{"formula": "hydroxyl-covered monoclinic HfO2(001) with a bridging OH density of 7.6 × 10¹⁴ cm⁻²", "case": "surface Hf atom (bonded to 6 O, and to O of the adsorbate; 1.1 Å below the adsorbate-free surface's top heavy atom) beside the adsorbed product of the step O-H* + MoO2Cl2 → O-MoO2Cl* + HCl, surface coverage 0.95 nm⁻²", "xc": "PBEsol ΔSCF on r2SCAN+rVV10 geometries", "remark": "its lab check passed, but had no case like this; its calibration, in a metal, may not carry over; the product may have lower forms; less sure for a transition metal in a compound", "core-level Hf 4f7/2 binding energy (from the vacuum level of the adsorbate-free surface, calibrated to one measured line) [eV]": 20.87}